formula, space group, case, measured, theory, remark, result
V2Si2O7, #2, -, -, HSE06, without scattering by spins, "κph(300 K) along a from HSE06 Boltzmann transport calculations 6.37 W/mK; HSE06 phonon thermal conductivity in the b direction at 300 K from Boltzmann transport theory 6.38 W/mK; κL,c (300 K, BTE, HSE06) 6.29 W/mK; directionally averaged lattice thermal conductivity κL of the isotopically pure crystal at 300 K from the HSE06 phonon BTE 6.38 W/mK; lattice thermal conductivity along the most conductive direction at 300 K from the Boltzmann transport equation with HSE06 6.52 W/mK"
arsenic triselenide, #166, -, As2Se3 (phase not stated): formation enthalpy -102.6 kJ/mol, r²SCAN+D4, -, ΔEf -0.1 eV per atom
BaSn2Bi, P4/mmm, -, -, r²SCAN+rVV10, -, spectral bandwidth of optical hyperbolicity 0.00 eV; C*ab 4; L* value 90; a* -1; CIE 1976 colour parameter b* 4; minimum plasma energy over polarizations 6.02 eV
La2ZnRhO6, #14, (10-1) surface plane, -, r2SCAN, -, γ_surf 1.4 J/m²